According to PBEsol, a (112̄0) slab of LiCeCu₂P₂ (space group No. 164) (7.9 Å thin film) (remark: doubtful) has a density of states within about 0.2 eV of the Fermi level of 1.357 states/eV per atom.
At the PBEsol level, a (112̄0) slab of AuAg (space group No. 187) (7.1 Å thin film) (remark: doubtful) shows a density of states within about 0.2 eV of the Fermi level of 0.372 states/eV per atom.
At the r2SCAN level, the (10-11) surface of Nb7Ir6 (space group R-3m) (13.4 Å film) shows a density of states within about 0.2 eV of the Fermi level of 0.979 states/eV per atom.
At the PBEsol level, a (110) slab of NbRhAl₂ (space group No. 123) (10.4 Å thin film) shows a density of states within about 0.2 eV of the Fermi level of 0.578 states/eV per atom.
According to TM, CuClI (space group No. 12) has a density of states within about 0.2 eV of the Fermi level of 0.500 states/eV per atom.
According to r2SCAN+rVV10, a (101̄0) slab of Ta₂Co₃Sn (space group No. 194) (4.3 Å thin film) has a density of states within about 0.2 eV of the Fermi level of 0.991 states/eV per atom.
At the PBEsol level, Zr3IrNi2Zn3 (space group P-62m) shows a density of states within about 0.2 eV of the Fermi level of 0.727 states/eV per atom, a shear modulus (Hill average) of 53.63 GPa, a Young's modulus (Hill average) of 144.1 GPa, an elastic constant C11 of 243.5 GPa, an elastic constant C12 of 124.5 GPa and an elastic constant C13 of 131.1 GPa.
At the HSE06 level, a (112̄0) slab of CaLaRh₄In₂ (space group No. 187) (4.5 Å thin film) shows a density of states within about 0.2 eV of the Fermi level of 0.485 states/eV per atom.
At the HSE06 level, Ca₂Rh₆B (space group No. 225) shows a density of states within about 0.2 eV of the Fermi level of 0.490 states/eV per atom.
At the HSE06 level, a (0001) slab of NiCu₂Al₂ (thickness: approx. 10 Å, indexing: ordered cell, substitution: Mg for outermost Al) shows a density of states within about 0.2 eV of the Fermi level of 0.282 states/eV per atom and a spin polarisation near the Fermi level of 1.27 %.
At the SG4 level, a (101̄0) slab of La₄AsTe₃ (space group No. 166) (6.4 Å thin film) shows a density of states within about 0.2 eV of the Fermi level of 0.843 states/eV per atom.
At the PBEsol level, the (010) surface of Y2PdCuAl4 (space group Amm2) (8.5 Å film) shows a density of states within about 0.2 eV of the Fermi level of 0.583 states/eV per atom.
At the HSE06 level, the (100) surface of Pt2Cu (space group Cmcm) (7.5 Å film) shows a density of states within about 0.2 eV of the Fermi level of 0.577 states/eV per atom.
According to vdW-DF-cx, a (100) slab of HfNbAg (t ≈ 8 Å, outermost Ag atoms replaced with Cu) has a density of states within about 0.2 eV of the Fermi level of 0.830 states/eV per atom.
At the PBEsol level, a (0001) slab of Au₃AgSn₃ (space group No. 148) (11.5 Å thin film) (remark: doubtful) shows a density of states within about 0.2 eV of the Fermi level of 0.342 states/eV per atom.
At the r2SCAN+SOC level, the (100) surface of Ag8As (space group I4/mmm) (17.3 Å film) shows a density of states within about 0.2 eV of the Fermi level of 0.313 states/eV per atom.